Calculated properties

According to LAK on r2SCAN geometries, an In atom (bonded to 6 O; 3.55 Å from the defect) at interstitial H (charge -1; as H on metal; nearest metals In at 1.8 Å, In at 1.8 Å, In at 3.2 Å, In at 3.3 Å and In at 3.5 Å) in amorphous In-Ga-Zn oxide (In:Ga:Zn = 10:1:1) (remark: such values missed their lab check, which had only other elements; a learned potential made the glass; usually not the lowest form at this charge; includes a lasting rearrangement of the glass) has a C_Q (e²qQ/h) of ¹¹⁵In of 127 MHz.
According to HSE06-D3//r2SCAN+rVV10, NF₃ on the 2×1 reconstructed Si(100) surface terminated by one Cl per dimer atom (coverage 0.85 per nm², reacted: split into N (on Si) and 3 × F (on Si), 3 F-N bonds opened) (remark: not checked against measurements; other products may be lower) has an adsorption energy of the reacted state relative to the gas-phase molecule (negative if exothermic) of -8.99 eV.